Calculated properties

At the HSE06 on r2SCAN geometries level, an In atom (bonded to 5 O; to 6 O without the defect; 2.47 Å from the defect) at an O vacancy (charge 0; the missing O was bonded to 3 In and 1 Zn; nearest metals Zn at 1.6 Å, In at 2.0 Å, In at 2.3 Å, In at 2.5 Å and Zn at 3.0 Å) in amorphous InGaZnO4 (a-InGaZnO4) (remark: such values missed their lab check, which had only other elements; a learned potential made the glass) shows an indium-115 quadrupolar coupling C_Q of 198 MHz.